Calculated properties

With DFT (PBE), we obtain for TaZr<sub>2</sub>SnSe<sub>3</sub>S<sub>5</sub> [P3m1] (in the unit cell of TaMo<sub>2</sub>SnSe<sub>3</sub>S<sub>5</sub>) a density of states within about 0.4 eV of the Fermi level of 0.497 states/eV per atom.

With PET-OMat-S (machine-learned potential), we obtain for Rb<sub>2</sub>LiBiCl<sub>6</sub> [P4/mmm] a shear modulus (Hill average) of 7.76 GPa, a Young's modulus (Hill average) of 20.23 GPa, an elastic constant C11 of 55.04 GPa, an elastic constant C12 of 8.83 GPa, an elastic constant C13 of 8.10 GPa and an elastic constant C33 of 16.98 GPa.

With DFT (PBEsol), we obtain for rhombohedral Sb [R-3m] (-2% biaxial strain in the (0001) plane) a lowest optical phonon at the zone centre (negative if imaginary) of 104.0 cm⁻¹.

With DFT (PBEsol), we obtain for Cs<sub>6</sub>CoZnCl<sub>10</sub> [I-42m] (uniaxial strain ∥ [110]: -2.4%) a mean transverse strain of 0.619 %.

Calculations on lead titanate [P6<sub>3</sub>/mmc] (in the unit cell of BaTiO<sub>3</sub>) with DFT (PBEsol) yield a lowest optical phonon at the zone centre (negative if imaginary) of -123.7 cm⁻¹.

With DFT (PBE), we obtain for NaAuH2O2 [Pm] (at 4 GPa) a density of states within about 0.2 eV of the Fermi level of 0.116 states/eV per atom.

Calculations on YTiO<sub>3</sub> [Pm-3m] with MACE-MPA-0 (machine-learned potential) yield a bulk modulus of 214 GPa. In experiments on YTiO3 (GdFeO3-type perovskite, Pnma), the bulk modulus is 163 GPa (isothermal, from high-pressure compression).

With DFT (PBE), we obtain for Sr<sub>2</sub>ZrRuO<sub>6</sub> [C2/m] (uniaxial strain ∥ [100]: -1.5%) a volume of 13 Å³/atom.

Calculations on Hf<sub>2</sub>ZrNb<sub>2</sub>N<sub>5</sub> [I4mm] (-0.8% equibiaxial strain in (100)) with DFT (PBE) yield a density of states within about 0.2 eV of the Fermi level of 0.351 states/eV per atom and a mean in-plane stress, positive in tension of -4.429 GPa.

Calculations on CsCl-type TiCu (initial space group P4/mmm) with DFT (r2SCAN) yield a net magnetic moment of 0.5 μB/atom.

Calculations on FePdNi<sub>2</sub> [R3m] with DFT (PBEsol) yield a volume of 12 Å³/atom.

Calculations on CrFeBSb [Pmn2<sub>1</sub>] with PBE+D2 (remark: doubtful: it includes the strain energy of another functional's geometry) yield a formation energy of 0.2 eV/atom.